Computed values

compound & symmetry & system & lab value & theory & remark & result \\
\hline
lithium hydride (LiH) & R3m, #160 & biaxially strained by -4.5% in the (0001) plane, cell otherwise fixed & - & r2SCAN meta-GGA & - & theoretical band gap 3.82 eV \\
GeSi$_{2}$ & P$\bar{3}$m1, #164 & - & - & r2SCAN meta-GGA & - & atomic volume 20.9 Å3/atom \\
VAu & P4/nmm & at 16 GPa & - & BEEF-vdW & - & theoretical band gap 0.00 eV \\
BeMg$_{2}$STe$_{2}$ & Imm2, #44 & - & - & HSE06 hybrid DFT & - & E$_{form}$ -0.90 eV/atom \\
wurtzite magnesium selenide & - & biaxially strained by +2% in the (0001) plane, cell otherwise fixed & unstrained MgSe (zinc blende, F-43m): band gap = 4.05 eV (300 K) & RS-DDH & - & theoretical band gap 3.99 eV \\
ordered W$_{0.8}$Mo$_{0.2}$ & Fmmm, #69 & +0.8% axial strain in the [010] direction & - & PET-OMAD-S (machine-learned potential) & - & elastic strain energy 0.946 meV atom⁻¹; tension-positive uniaxial stress 2.408 GPa \\
Fe$_{3}$Rh$_{2}$ & I4/mmm, #139 & - & - & r2SCAN+rVV10 & doubtful: it includes the strain energy of another functional's geometry & E$_{form}$ -0.20 eV/atom \\
MnAl & Pm-3m & - & - & optPBE-vdW & - & net magnetic moment μ 0.93 μ_B/atom \\
ZrNb2Se4Te2 & P3m1 & - & - & rVV10 & - & bulk modulus B$_{0}$ 37 GPa \\
GaAl$_{7}$P$_{3}$As$_{4}$Sb & Pm, #6 & - & - & PET-OMat-S+D3(BJ) (machine-learned potential) & - & atomic volume 22.5 Å3/atom \\
NaAgLiSb & P63mc & - & - & PET-OMat-S (machine-learned potential) & - & E$_{form}$ -0.35 eV/atom \\
Li2CuVS3Se & Cm & - & - & AM05 & - & CBM effective mass 2.04 mₑ \\
In4HgSeTe2 & P2/m & - & - & HSE06 hybrid DFT & - & E$_{form}$ -0.29 eV/atom \\
AgPdSr$_{2}$N & P4/mmm, #123 & - & - & DFT-LDA & - & density of states within about 0.2 eV of the Fermi energy 0.454 states/eV per atom \\
Sc$_{2}$CuLiTe$_{4}$ & I$\bar{4}$2m, #121 & - & - & DFT-LDA & - & lowest optical phonon frequency at Γ (imaginary shown as negative) 33.88 cm^-1 \\
IrLa$_{2}$Te & R$\bar{3}$m, #166 & - & - & r2SCAN+rVV10 & - & E$_{form}$ -1.29 eV/atom \\